the reaction cyclo[CCHCH2CHCHCHCH2CH]* → cyclo[CCCH2CHCHCHCH2CH]* + H* on Rh(111) by optB88-vdW//rev-vdW-DF2 (remark: the same calculation in rev-vdW-DF2 missed its lab check) => E_TS − E_IS, with the adsorbed reactant as initial state 0.51 eV
the reaction cyclo[CCCCHCHCH]* → CCHCHCHCC* on Al-terminated Al3Ti(110) by r2SCAN+rVV10//rev-vdW-DF2 (remark: the same calculation in rev-vdW-DF2 missed its lab check; the saddle has no imaginary mode on a rigid slab) => E_TS − E_IS, with the adsorbed reactant as initial state 1.25 eV
the reaction Sc(MeCp)* → Sc(cyclo[C(CH2)CHCHCHCH])* + H* on Al/Sc-terminated Al3Sc(111) by RPBE//rev-vdW-DF2 (remark: the barrier may be too low, as DFT didn't follow the whole path) => E_TS − E_IS, with the adsorbed reactant as initial state 1.14 eV
the reaction NCCHO* → HCO* + CN* on Cu(111) by rev-vdW-DF2 (remark: this method missed its lab check) => E_TS − E_IS, with the adsorbed reactant as initial state 0.78 eV, transition-state energy referenced to the vapour-phase reactant 0.05 eV
the reaction CH2NH* → CHNH* + H* on Si-terminated CoSi2(111) by RPBE//rev-vdW-DF2 => E_TS − E_IS, with the adsorbed reactant as initial state 0.96 eV, transition-state energy referenced to the vapour-phase reactant 0.07 eV
Mo–ring bond cleavage in Mo(cyclo[CCHCHCHCHCH])(C6H6)* on Mo(321) to give adsorbed Mo(C6H6) and adsorbed cyclo[CCHCHCHCHCH] by rev-vdW-DF2 (remark: this method missed its lab check; the barrier may be too low, as DFT didn't follow the whole path; the barrier may be far too high, as the path may not begin at the reactant's lowest pose) => E_TS − E_IS, with the adsorbed reactant as initial state 0.65 eV
SiCl4(ads) → SiCl3(ads) + Cl(ads) on NiSi(010) (Ni/Si termination, b < a < c) by optB88-vdW//rev-vdW-DF2 (remark: the same calculation in rev-vdW-DF2 missed its lab check) => E_TS − E_IS, with the adsorbed reactant as initial state 0.51 eV, transition-state energy referenced to the vapour-phase reactant 0.00 eV
reaction Si2H6* → 2 SiH3* on Ni-terminated δ-Ni2Si(100) (axes b < a < c) by RPBE//rev-vdW-DF2 (remark: an earlier saddle may be higher; it probably has a faster way to split) => E_TS − E_IS, with the adsorbed reactant as initial state 0.83 eV, transition-state energy referenced to the vapour-phase reactant -1.23 eV
N,N'-dimethylacetamidinate (Me-amd) dissociation Al(Me-amd)Cl2* → AlCl2* + Me-amd* on Al/Ni-terminated NiAl(110), Me-amd: N,N'-dimethylacetamidinate by rev-vdW-DF2 (remark: this method missed its lab check; the top lies below the separated reactants or products) => E_TS − E_IS, with the adsorbed reactant as initial state 0.37 eV, transition-state energy referenced to the vapour-phase reactant -1.18 eV
the reaction C2H5* → CH3CH* + H* on Si-terminated NiSi2(111) by RPBE//rev-vdW-DF2 => E_TS − E_IS, with the adsorbed reactant as initial state 1.97 eV
splitting of Al(CH3)Br* into AlBr* and CH3* on the Al3Ta(110) surface with aluminum as the outermost layer by rev-vdW-DF2 (remark: this method missed its lab check; the saddle has no imaginary mode on a rigid slab) => E_TS − E_IS, with the adsorbed reactant as initial state 0.74 eV
reaction cyclo[CCCCHCHCH]* → CCHCHCHCC* on Si-terminated tetragonal WSi2(112) by rev-vdW-DF2 (remark: this method missed its lab check; the barrier may be too low, as DFT didn't follow the whole path) => E_TS − E_IS, with the adsorbed reactant as initial state 2.91 eV